Calculated properties

* Rb2BaPu3O12 (space group P-1): r²SCAN+U quadrupole coupling size (Ba) 23.2 MHz, highest NQR line (Ba) 13.1 MHz
* FeNpO6Zn (space group P-31c): r²SCAN+U energy above hull 128 meV/atom, density 7.30 g/cm³, formation energy with spin-orbit coupling -2.140 eV/atom
* MgRh5Zr6 (space group Immm): r2SCAN permittivity at 633 nm (ε1) -3.1, permittivity at 633 nm (ε2) 16
* Al3Ge3ILi4O12 sodalite: r2SCAN mean electron mass 0.48 electron masses
* CrO5TiY (space group Pbam): HSE06 sizes of the largest moments within atomic spheres (Cr) 2.39 μB
* NaGa3O2F6 (space group P-3m1): r²SCAN shifted to the HSE06 gap refractive index at 589 nm (across c) 1.53, refractive index at 589 nm (along c) 1.47
* CaGd2O4 (space group Cmcm): HSE06 calculated least direct gap 4.55 eV
* CaCoGa4 (space group Pmma): r2SCAN (remark: metallic, and in good metals electrons carry most of the heat) bulk over shear modulus 1.54, longitudinal sound speed 4.92 km/s, transverse sound speed 2.90 km/s, mean sound speed 3.21 km/s, Debye temperature 372 K, minimum lattice thermal conductivity 0.90 W/(m K)